Calculations on the reaction Ta(N(CH3)2)2* + H* → Ta(N(CH3)2)* + HN(CH3)2* on N-terminated ε-TaN(10-11) with rev-vdW-DF2 (remark: the saddle is only one stage's, and another may be higher; DFT didn't follow the whole path) yield a Ta-N distance in the transition state (breaking bond) of 2.35 Å, a N-H distance in the transition state (forming bond) of 1.29 Å, a magnitude of the transition state's imaginary frequency (rigid slab) of 993 cm-1, a net Bader charge on the adsorbate in the transition state of -0.13 e and a zero-point correction to the forward barrier of -0.04 eV.